First-principles data

gas-phase proton-transfer reaction MoF5 + HI → MoF4I + HF / ωB97X-D3(BJ) / distance between the newly bonded Mo and I atoms in the first product: 2.54 Å / Mayer's bond order for the new molybdenum-iodine bond in the first-listed product: 1.31 / first product's Hirshfeld charge on molybdenum: 0.90 e / newly formed H–F bond distance in product 2: 0.93 Å / Mayer bond order between the newly bonded H and F atoms in the second product: 0.97
intermediate of the gas-phase abstraction MoO2I2 + H → MoO2I + HI, doublet, with both the old and the new bonds / ωB97X-D3(BJ) / Mo–I distance (bond broken in the reaction): 2.74 Å / Mo-I Mayer bond order (bond broken by the reaction): 0.59 / r_H–I (bond formed during the reaction): 1.62 Å / Mayer bond order (MBO) of the H–I bond created during the reaction: 0.93